crystal  symmetry  system  functional  remark  result
pristine Cu(100)  -  Cl atom (in Cl2HSi; bonded to Si) of reacted SiHCl3 (split into Cl2HSi (on Cu) and Cl (on Cu)), coverage 0.99 per nm²  r²SCAN on r²SCAN+rVV10 geometries  other products may be lower  Bader charge of Cl (ground state) -0.73 e; Bader charge of Cl (with the core hole, counting its charge) -0.06 e; adsorbate's gain of Bader electrons with the core hole (which overstates the charge transfer) 0.66
α-Al2O3  R-3c  Nb on Al's site, charge +1, spin 1/2, about C1 symmetry, nucleus: O with 3 Al at 1.86 to 1.99 Å and 1 Nb at 2.01 Å, 2.01 Å from the atom with the most spin  PBEsol on HSE06 geometries  the sign means little, as η is near 1  quadrupole coupling eQVzz/h of ¹⁷O 2.44 MHz
amorphous multicomponent oxide with In, Ga and Zn cations in a mole ratio of 1:3:6  -  Ga atom (bonded to 4 O; 2.34 Å from the defect) at two interstitial H from a split H2 (charge 0; as one H on metal and a hydroxyl; the metals nearest to either H are Zn at 1.7 Å, Zn at 1.8 Å, Ga at 2.3 Å, Zn at 2.5 Å and In at 2.7 Å)  r2SCAN meta-GGA  not checked against measurements; a learned potential made the glass; with the core hole its sign may differ  initial-state Ga 1s binding-energy shift (relative to its element's mean in the defect-free film) 0.47 eV; initial-state Ga 1s binding-energy shift (relative to the same atom without the defect) 0.45 eV
an O vacancy near the interface of Al-doped HfO2/SiO2 on Si(001)  -  0.8 Å into the amorphous SiO2 from interface 2, the first interface of SiO2 with HfO2, total charge 0, reaction: Si-Si + H2 → Si-H + H-Si  RPBE + transition-state theory with a kT/h prefactor  one path at one site in one model; may include a change elsewhere in the stack; not checked against measurements  log10 of the zero-point-corrected forward rate per second (at 125 °C) -21.0; log10 of the zero-point-corrected forward rate per second (at 400 °C) -6.9; log10 of the zero-point-corrected reverse rate per second (at 125 °C) -17.0; log10 of the zero-point-corrected reverse rate per second (at 400 °C) -4.6
diamond cubic silicon  Fd-3m  Se–Se complex (Se_Si–Se_Si), charge +1, spin 1/2, about D3d symmetry, nucleus: Si with 4 Si at 2.35 to 2.36 Å, 3.86 Å from the atom with the most spin, mean of 6 alike  HSE06 hybrid DFT  probably depends on the cell's size; sensitive to the k-mesh  net spin on the atom (in its Voronoi cell) 0.006 electrons; net s spin on the atom (in its PAW sphere) 0.002 electrons
Cu3Sn  Pmmn  (100) surface, D0a structure, axes b < c < a, 16.4 Å slab, relaxed in the 1×1 cell, cut between atomic planes 1.35 Å apart, with Cu and Sn outermost on one side and Cu on the other, on the side cut with Cu outermost, for the Sn atom 0.93 Å below the outermost atom  r2SCAN meta-GGA  -  outward displacement from the bulk site 0.17 Å; lateral displacement from the bulk site 0.06 Å; Bader charge 0.25 e; shortest Sn-Cu distance 2.546 Å
SiO2 on Si3N4  -  N atom (bonded to 2 Si at 1.73 to 1.76 Å and 1 P at 1.76 Å; bonded to the added P; 1.9 Å into the amorphous Si3N4 from the interface) at a Si dangling bond (backed by three N) with P in place of the Si (charge 0; 2.1 Å into the amorphous Si3N4 from the interface) in a stack  HSE06 ΔSCF  atoms' shifts narrowly missed their lab check; one small model of the interface  core-level N 1s binding-energy shift (relative to the same atom without the defect) 0.01 eV
aqueous Si-O scission with OH⁻ as the etching species (Si(OH)F2-OSiH3 cluster for SiO2)  -  4 further explicit waters, etchant at 1 mol/L, associative path  ωB97M-V/SMD//B3LYP-D4  this method missed its lab check; the change with temperature is unreliable  Gibbs energy barrier at 80 °C (largest rise from the reactants or any minimum reached first) 65.2 kJ/mol; log10 of the Eyring rate per bond in s⁻¹ (80 °C, 1 mol/L of etchant) 3.2
shorted FeCAP made of (001)-oriented Pca21 Hf0.5Zr0.5O2 and (100)-oriented, oxygen-terminated RuO2 electrodes  -  8 cation planes thick, ordered alloy, rutile RuO2 strained to fit the film, abrupt single-domain model, polarization counted from cubic fluorite, with 1/2 H added for each outermost cation at its top interface, polarized away from the top interface  HSE06 band edges on the r²SCAN+rVV10 line-up  this method missed its lab check; sensitive to spin  electron barrier (interface that the polarization points away from) 3.55 eV; electron barrier (interface that the polarization points toward) 2.42 eV; hole barrier (interface that the polarization points away from) 2.20 eV; hole barrier (interface that the polarization points toward) 3.32 eV
a-InGaZnO4 cooled at a rate of 3 × 10¹² K/s  -  In atom (neighbours O at 2.09, 2.10, 2.11 and 2.18 Å; nearest metal In at 3.24 Å; 2.22 Å from the defect) with the most spin in its sphere at an O vacancy with one H 2.8 Å away (charge 0; as H on metal; the missing O was bonded to 1 Ga and 3 Zn; the metals nearest to the vacant site are Zn at 1.9 Å, In at 2.2 Å, Zn at 2.6 Å, Zn at 2.7 Å and Zn at 3.1 Å)  HSE06 on r²SCAN geometries  not checked against measurements; a learned potential made the glass; it may ionize in a larger cell; this method's Ga and In couplings were 30 to 70% too small in two measured radicals; the isotropic part lacks core polarization; this form is never the stable one in HSE06  isotropic ¹¹⁵In hyperfine coupling 1789 MHz; principal ¹¹⁵In hyperfine value (smallest in size) 1741 MHz; principal ¹¹⁵In hyperfine value (middle in size) 1743 MHz; principal ¹¹⁵In hyperfine value (largest in size) 1883 MHz
rutile GeO2  P42/mnm  Cr on Ge's site, in its lowest form at each charge  HSE06 hybrid DFT  the supercell may bias an open shell's anisotropy; not checked against measurements  slope of the formation energy with tensile biaxial strain in the (001) plane (charge -1, Fermi level at the valence band top) -45 meV/%; slope of the formation energy with tensile strain under uniaxial stress along [100] (charge -1, Fermi level at the valence band top) -12 meV/%
isolated Ni adatom on Ag(110)  -  -  transition-state theory on r²SCAN+rVV10  this method missed its lab check on barriers; the adatom is metastable, as it's lower once it enters or rearranges the surface  rate per path of hopping in the second easiest direction (25 °C) 7.1e-10 s⁻¹; rate per path of hopping in the second easiest direction (100 °C) 1.6e-05 s⁻¹; rate per path of hopping in the second easiest direction (250 °C) 1.5 s⁻¹; rate per path of hopping in the second easiest direction (400 °C) 840 s⁻¹
Al2O3 on Ge(001)  -  O atom (bonded to 4 Al at 1.79 to 2.08 Å; 2.5 Å from the defect's centre; 2.9 Å into the amorphous Al2O3 from the interface) at an O vacancy (charge +2; 3.5 Å into the amorphous Al2O3 from the interface) in a stack  HSE06 hybrid DFT  one small model of the interface; includes a wider rearrangement of the stack  intrinsic-atomic-orbital (IAO) charge of O (ground state) -0.90 e
3C-silicon carbide  -  C–O complex (C_Si–O_C), 3C polytype, charge +1, spin 1/2, about C3v symmetry, nucleus: O with 3 Si at 1.84 Å, part of the defect, 2.77 Å from the atom with the most spin  HSE06 hybrid DFT  -  isotropic ¹⁷O hyperfine coupling a -44.4 MHz; axial ¹⁷O hyperfine coupling b (A∥ = a + 2b) -0.87 MHz; quadrupole coupling eQVzz/h of ¹⁷O 6.78 MHz; field-gradient asymmetry η 0.00; net spin on the atom (in its Voronoi cell) 0.015 electrons; net s spin on the atom (in its PAW sphere) 0.005 electrons
Si vacancy with 3 added H atoms near the Si2N2O/Si(001) interface  -  3.5 Å into the Si from interface 1  r2SCAN meta-GGA  one site in one model; a broken-symmetry spin state; this method missed its lab check  Si-H bond length (charge state +1) 1.487 Å; harmonic Si-H stretch wavenumber (charge state +1) 2153 cm-1; anharmonic Si-H stretch wavenumber (charge state +1) 2075 cm-1; harmonic Si-D stretch wavenumber (charge state +1) 1549 cm-1; anharmonic Si-D stretch wavenumber (charge state +1) 1509 cm-1
the aqueous cleavage of the Si-Ge bond of SiH2(GeH3)-GeH3 (a cluster model of SiGe) by OH⁻  -  6 further explicit waters, etchant at 1 mol/L, associative path  r²SCAN-D4/SMD//B3LYP-D4  this method missed its lab check; the change with temperature is unreliable; ωB97M-V's barriers for Ge and SiGe are far above those from measured etch rates  log10 of the Eyring rate per bond in s⁻¹ (80 °C, 1 mol/L of etchant) 3.4